Crystal  Space group  Method  Formation energy [eV per atom]
PdS2O7  P21  r2SCAN+rVV10  -1.13